Calculations on La2Cu2O5 [Pbam] (-0.8% (100) biaxial strain) with hybrid DFT (HSE06) yield an electronic DOS in a window of about ±0.4 eV centered on the Fermi energy of 0.178 states/eV per atom, an E_strain of 0.786 meV atom⁻¹ and a direction-averaged in-plane stress σip (positive for tension) of -1.209 GPa.
Calculations on ScCo2C [P6222] (+1.2% axial strain in the [1-100] direction) with DFT-PBEsol yield an electronic DOS in a window of about ±0.4 eV centered on the Fermi energy of 0.870 states/eV per atom, an E_strain of 1.116 meV atom⁻¹ and an axial stress under uniaxial loading (tensile positive) of 2.584 GPa.
Calculations on Ti3Co2Ni [C2/c] (-0.75% axial strain in the [001] direction) with DFT (r2SCAN) yield an electronic DOS in a window of about ±0.4 eV centered on the Fermi energy of 0.611 states/eV per atom, an E_strain of 0.610 meV atom⁻¹ and an axial stress under uniaxial loading (tensile positive) of -1.677 GPa.
With DFT (r2SCAN), we obtain for Hf2Ti6SiGe3 [C2] an electronic DOS in a window of about ±0.4 eV centered on the Fermi energy of 0.520 states/eV per atom.
With DFT (r2SCAN), we obtain for BaGd2S3 [C2/m] an electronic DOS in a window of about ±0.4 eV centered on the Fermi energy of 0.449 states/eV per atom and a largest single-site spin moment (m_max) of 7.083 μ_B.
With MS-B86bl, we obtain for Ge5Se6 [R-3m] an electronic DOS in a window of about ±0.4 eV centered on the Fermi energy of 0.445 states/eV per atom.
With DFT (LDA), we obtain for Sc2CoIn8 [P4/mmm] an electronic DOS in a window of about ±0.4 eV centered on the Fermi energy of 0.463 states/eV per atom.
Calculations on La8IrRuZn6 [Cmmm] with OFR2 yield an electronic DOS in a window of about ±0.4 eV centered on the Fermi energy of 0.775 states/eV per atom.
With DFT-PBEsol, we obtain for CuGa2Te4 [Ama2] an electronic DOS in a window of about ±0.4 eV centered on the Fermi energy of 0.349 states/eV per atom and a relative energy E_rel (reference: I-42m ordering) of -1.413 meV atom⁻¹.
With DFT (r2SCAN), we obtain for Ti6O [P-31c] (+2% biaxial strain in the (0001) plane, other dimensions held) an electronic DOS in a window of about ±0.4 eV centered on the Fermi energy of 0.789 states/eV per atom, an E_strain of 11.92 meV atom⁻¹ and a direction-averaged in-plane stress σip (positive for tension) of 6.209 GPa.
With BEEF-vdW, we obtain for MnFe8Pd2Ni [Pmm2] (+2.4% uniaxial strain along [001]) (remark: doubtful) an electronic DOS in a window of about ±0.4 eV centered on the Fermi energy of 1.041 states/eV per atom, a spin polarisation in the vicinity of the Fermi level of -33.94 % and a largest single-site spin moment (m_max) of 2.828 μ_B.
Calculations on La2Mn4RhB4 [Fmmm] with AM05 yield an electronic DOS in a window of about ±0.4 eV centered on the Fermi energy of 0.717 states/eV per atom, a spin polarisation in the vicinity of the Fermi level of -19.36 % and a largest single-site spin moment (m_max) of 1.927 μ_B.